Calculated properties

R-stacked bilayer of trigonal prismatic WS2 with the top-layer anions directly above the bottom-layer metal atoms, 8 GPa out-of-plane compression, bottom-to-top site notation, anions capitalized; LDA (remark: not checked against measurements); valence band maximum relative to the vacuum above -5.086 eV; conduction band minimum relative to the vacuum above -4.233 eV
a 5-layer stack of MoS2 in AbA BcB CbC AcA CbC stacking, sites lettered from the bottom, anions in capitals; HSE06 on r2SCAN+rVV10 geometries (remark: not checked against measurements); valence band maximum relative to the vacuum above (at Γ) -5.773 eV; share of the valence band maximum on layer 1 from the bottom 6 %; share of the valence band maximum on layer 2 from the bottom 27 %; share of the valence band maximum on layer 3 from the bottom 39 %; share of the valence band maximum on layer 4 from the bottom 23 %; share of the valence band maximum on layer 5 from the bottom 5 %